compound & symmetry & functional & result \\
\hline
C2FeO6Zn & P-1 & r²SCAN+U & Zn RMS displacement per axis at 298 K 0.084 Å; Fe RMS displacement per axis at 298 K 0.078 Å; C RMS displacement per axis at 298 K 0.076 Å; O RMS displacement per axis at 298 K 0.088 Å \\
CSb3Zr5 & P63/mcm & r²SCAN & Zr RMS displacement per axis at 298 K 0.072 Å; C RMS displacement per axis at 298 K 0.076 Å; Sb RMS displacement per axis at 298 K 0.070 Å \\
plutonium hexaboride (PuB6) & Pm-3m & r²SCAN & Pu RMS displacement per axis at 298 K 0.079 Å; B RMS displacement per axis at 298 K 0.063 Å \\
spinel cadmium ferrite & - & r²SCAN+U & Cd RMS displacement per axis at 298 K 0.081 Å; Fe RMS displacement per axis at 298 K 0.074 Å; O RMS displacement per axis at 298 K 0.079 Å \\